At the DD-PBE0 on HSE06 geometries level, C on O's site next to Hf on Zr's site in monoclinic ZrO2 (P21/c) (charge +3, spin 1/2, on the O site with 3 Zr at a mean 2.09 Å, about C1 symmetry, nucleus: Zr with 6 O at 2.06 to 2.21 Å and 1 C at 2.33 Å, 2.33 Å from the atom with the most spin) (remark: the isotropic part is numerically unsure by about 3 MHz; the isotropic part lacks core polarization) shows a ⁹¹Zr Fermi contact term A_iso of 0.70 MHz. According to r2SCAN on HSE06 geometries, the N_O–Al_Hf complex in hafnium zirconate (Pc, no. 7) (polar orthorhombic phase, Hf and Zr in alternate (001) planes, charge +3, spin 1/2, on the O site with 2 Hf and 1 Zr at a mean 2.11 Å, about C1 symmetry, nucleus: Zr with 7 O at 2.09 to 2.28 Å, 3.19 Å from the atom with the most spin) (remark: the isotropic part is numerically unsure by about 3 MHz; the isotropic part lacks core polarization; in a test radical the isotropic part was over 25% off the all-electron value) has a ⁹¹Zr Fermi contact term A_iso of -8.83 MHz.